{"compound": "NaLi₂CuTiSe₄", "space_group": "P4̄2m", "method": "LDA", "remark": "doubtful: it includes the strain energy of another functional's geometry", "energy of mixing from NaCu3TiSe4 and NaLi3TiSe4 in the P-43m structure [meV/atom]": -11.98}
{"compound": "NaLiCu₂TiSe₄", "space_group": "P4̄2m", "method": "PBE", "remark": "doubtful: the cell and its end members may not have kept one structure", "energy of mixing from NaCu3TiSe4 and NaLi3TiSe4 in the P-43m structure [meV/atom]": -10.75}